Computed values

crystal  system  functional  remark  result
polar orthorhombic (Pca21) ZrO2 with La on 12.5% of the cation sites, Ge on 6.25% of the cation sites and compensating vacancies on 3.12% of the O sites  stress-free, one quasi-random Zr26La4Ge2O62 cell  r2SCAN meta-GGA  not checked against measurements; the polar phase is strongly distorted; a more distorted form of the stress-free polar phase is lower  polycrystalline bulk modulus in the Hill approximation 164 GPa; isotropic aggregate shear modulus, (G_V + G_R)/2 70 GPa
a-In-Zn-O (In:Zn = 1:2) containing an H_i defect  number of atoms: 156, sample index: 2, Fermi level: CBM, reference: ½H2  DD-PBE0  a learned potential made the glass; not checked against measurements; corrected for the glass's own relaxation  defect formation energy at the lowest-energy site, q = +1 -1.23 eV